Computed values

RPBE + transition-state theory with r²SCAN vibrations gives HfSi2 in #63 (Hf-rich by 0.2 at.%) (remark: the same calculation in r2SCAN missed its lab check on diffusion in compounds; a lower path may exist) an Ea of the net-transport (non-tracer) diffusivity of Hf along b at 300 °C of 3.38 eV, a log10 D_Hf (cm²/s) at 100 °C, ∥ b, net transport, not tracer of -51.9, a log10 D_Hf (cm²/s) at 300 °C, ∥ b, net transport, not tracer of -36.0 and a log10 D_Hf (cm²/s) at 400 °C, ∥ b, net transport, not tracer of -31.5.